the aqueous cleavage of the Si-Si bond of SiF3-SiF3 (a cluster model of silicon) by water, 3 further explicit waters, in pure water, associative path by ωB97M-V/SMD//B3LYP-D4 (remark: this method missed its lab check) -> electronic energy of the third intermediate relative to the separated reactants (with the bond broken and a new group on the center) -49.3 kJ/mol, electronic energy of the fourth transition state relative to the separated reactants (H transfer) -37.3 kJ/mol, electronic energy of the product complex relative to the separated reactants -179.5 kJ/mol
wurtzite AlN [P63mc], Pt on Al's site, net spin 2 μB at charge -1 and 1 μB at charge -2 by DD-r²SCAN (remark: such values missed their lab check) -> vertical emission energy if radiative (electron capture at charge -1) 1.70 eV, vertical photoionization energy (electron release from charge -2) 3.41 eV, vertical emission energy if radiative (hole capture at charge -2) 3.24 eV, vertical photoionization energy (hole release from charge -1) 4.94 eV